{"compound": "amorphous SiO₂ with a methylated surface, used as a model of SiOCH, having 2.8 Si-CH₃ and 1.4 OH per square nanometer", "system": "methoxytrimethylsilane adsorbed, 1.45 nm² surface unit cell", "method": "r²SCAN+rVV10", "remark": "not checked against measurements; one patch of a glass that a learned potential made; the slab may have a lower form", "molecular adsorption energy (negative if bound) [eV]": -0.88}
{"compound": "a-Al₂O₃ slab with 7.2 surface OH per nm²", "system": "HfCl4 adsorbed on a full inhibitor layer of bis(dimethylamino)dimethylsilane (bound by SiMe2(NMe2)2 + H* → SiC4H12N* + C2H7N; 1.8 per nm²), 1.11 nm² surface unit cell", "method": "ωB97M-V//r²SCAN+rVV10", "remark": "not checked against measurements; includes a rearrangement of the surface; one patch of a glass that a learned potential made; the slab has a lower form", "molecular adsorption energy (negative if bound) [eV]": -1.76}